DFT results

Within DFT-HSE06, BeLiP in P4/nmm (anion: P) is found to have a hydrolysis reaction energy ΔE for PH3 generation of -2.11 eV per H₂O.

Within r2SCAN+rVV10, Sn3HgSbP in P2_1/m (anion: P) is found to have a hydrolysis reaction energy ΔE for PH3 generation of -0.45 eV per H₂O.